Simulation summary

Calculations on H2O adsorbed on a full inhibitor layer of methanethiol (bound by MeSH + OH* → CH3S* + H2O; 3.3 per nm²) on amorphous HfO2 with 6.7 OH per nm² (1.19 nm² cell) with rev-vdW-DF2//r²SCAN+rVV10 (remark: r2SCAN+rVV10 missed its lab check on layers' densities and losses; one patch of a glass that a learned potential made) yield a molecular ΔE_ads (negative for binding) of -0.42 eV. Calculations on H2 adsorbed on methylated amorphous SiO2 (a model of SiOCH), with 2.8 Si-CH3 and 1.4 OH per nm², carrying the product of O-H* + Ru(EtCp)(NC4H4) → O-Ru(EtCp)* + pyrrole (1.45 nm² cell) with r²SCAN+rVV10 (remark: not checked against measurements; one patch of a glass that a learned potential made; the reference surface relaxed to a lower form; the slab may have a lower form) yield a molecular ΔE_ads (negative for binding) of -0.60 eV. Calculations on the reaction C4H10N* → C4H8 + NH2* at a full inhibitor layer of butylamine (bound by BuNH2 → C4H10N* + ½ H2; 5.6 per nm²) on clean (100) surface of TiN (in-plane cell area 1.78 nm²) with transition-state theory on optB88-vdW//r²SCAN+rVV10 (remark: r2SCAN+rVV10 missed its lab check on layers' densities and losses; with estimated vibrations) yield a log10(net TOF / s⁻¹) at 150 °C, without competing reactions of -15.4, a log10(net TOF / s⁻¹) at 250 °C, without competing reactions of -10.0, a log10(net TOF / s⁻¹) at 350 °C, without competing reactions of -6.4 and a log10(net TOF / s⁻¹) at 450 °C, without competing reactions of -3.8. With optB88-vdW//r²SCAN+rVV10, we obtain for MoOCl4 adsorbed on bare Ru(10-10) slab (in-plane cell area 0.92 nm²) (remark: not checked against measurements; a bond of the adsorbed molecule is much longer than in the gas; its electronic state is in doubt; r2SCAN+rVV10's magnetism here may be an artefact) a molecular ΔE_ads (negative for binding) of -5.72 eV. Calculations on the reaction MoO2Br2 → MoO2Br* + Br* at a full inhibitor layer of bis(dimethylamino)dimethylsilane (bound by SiMe2(NMe2)2 → SiC4H12N* + C2H6N*; 1.3 per nm²), less one molecule per cell, on bare W(110) slab (in-plane cell area 1.48 nm²) with r²SCAN+rVV10 (remark: an unconfirmed saddle; other bonds change too) yield a transition-state Mo–Br distance (reacting atoms) of 2.66 angstrom and a transition-state Br–W distance (reacting atoms) of 3.20 angstrom.